Computed values

r²SCAN+rVV10 predicts that a surface O atom (bonded to 3 Cu; level with the surface's top heavy atom; one of 4 alike) of clean Cu2O(111) slab (remark: another termination may be more stable; the surface is metastable, as it has a lower form) has an O–Cu bond length of 1.80 Å.